DFT results

[r2SCAN+rVV10] orthorhombic C12H8Br2CoN4 (space group Pnnm): magnetisation = 0.10 T
[r²SCAN] orthorhombic GaMnMg2N4 (space group Pmn2_1): magnetisation = 0.25 T
[r²SCAN] rhombohedral Ag6SiF12 (space group R-3): magnetisation = 0.085 T, spin polarisation at Fermi level = -100 %
[r²SCAN] tetragonal PdNi2FeN (space group P4/mmm): magnetisation = 0.92 T, spin polarisation at Fermi level = -61 %
[r2SCAN+rVV10] monoclinic PuAc2Tl3Se6 (space group C2/m): magnetisation = 0.15 T
[r²SCAN] hexagonal Pd8Se (space group P-62m): magnetisation = 0.098 T, spin polarisation at Fermi level = -42 %
[r²SCAN] Ca4MnTa3N8 (space group R-3m): magnetisation = 0.28 T, spin polarisation at Fermi level = 41 %
[r²SCAN] tetragonal GaZn2NiSr (space group P4/mmm): magnetisation = 0.025 T, spin polarisation at Fermi level = 14 %
[r2SCAN+U] TlPuCl6 (space group R-3): magnetisation = 0.13 T
[r²SCAN] cubic ZnCo6Sc12 (space group Im-3): magnetisation = 0.026 T, spin polarisation at Fermi level = -18 %
[r²SCAN] monoclinic PtNi (space group Cm): magnetisation = 0.54 T, spin polarisation at Fermi level = -58 % [measured: PtNi (disordered, Fm-3m): saturation moment per atom 0.25 μB (disordered, vibrating sample magnetometer)]
[r²SCAN] monoclinic Sn3PdLa3 (space group C2/m): magnetisation = 0.041 T, spin polarisation at Fermi level = -55 %
[r²SCAN] trigonal Ga2EuSi2O8 (space group P-3): magnetisation = 0.44 T, spin polarisation at Fermi level = 87 %
[r²SCAN] hexagonal AuZr4C2S (space group P-6m2): magnetisation = 0.074 T, spin polarisation at Fermi level = -17 %
[r2SCAN+U] TlHg2MoF6 (space group Immm): magnetisation = 0.054 T
[r²SCAN] orthorhombic ZrSc3 (space group Pmmn): magnetisation = 0.13 T, spin polarisation at Fermi level = -43 %
[r2SCAN+U+rVV10] K2Ag2NiCl6 (space group C2/m): magnetisation = 0.076 T
[r²SCAN] orthorhombic CoMn2Hf3 (space group Pmmm): magnetisation = 0.24 T, spin polarisation at Fermi level = -17 %
[r²SCAN] monoclinic Ag2Ca2Ba3 (space group C2/m): magnetisation = 0.012 T, spin polarisation at Fermi level = -2 %
[r2SCAN+rVV10] cubic MgSr3O (space group Pm-3m): magnetisation = 0.027 T, spin polarisation at Fermi level = 14 %
[r2SCAN+U] Cr2Li3Na3F12 garnet: magnetisation = 0.30 T
[r²SCAN] RaMnAm2S5 (space group I4/mcm): magnetisation = 0.92 T, spin polarisation at Fermi level = 100 %
[r2SCAN+rVV10] monoclinic Np3K2RbS8 (space group Cm): magnetisation = 0.21 T
[r²SCAN] Mg14MnZn (space group P-6m2): magnetisation = 0.14 T, spin polarisation at Fermi level = -13 %
[r2SCAN+U+rVV10] triclinic C4H4Mn3O10P2 (space group P-1): magnetisation = 0.24 T
[r2SCAN+U] trigonal V2Li4F9 (space group P-3c1): magnetisation = 0.39 T
[r2SCAN+U] tetragonal V4Pu3SrO16 (space group P-4m2): magnetisation = 0.47 T, spin polarisation at Fermi level = 100 %
[r2SCAN+U] Ba4FeTa10O30 (space group Imm2): magnetisation = 0.077 T
[r²SCAN] trigonal SnCo3Ti2 (space group P-3m1): magnetisation = 0.42 T, spin polarisation at Fermi level = 100 %
[r²SCAN] monoclinic MnCuTlTeSe2 (space group P2_1/m): magnetisation = 0.25 T, spin polarisation at Fermi level = 48 %
[r2SCAN+U] rhombohedral PuNa2KBr6 (space group R3): magnetisation = 0.17 T
[r2SCAN+rVV10] MnGeSe3 (space group P21/m): magnetisation = 0.36 T, spin polarisation at Fermi level = 56 %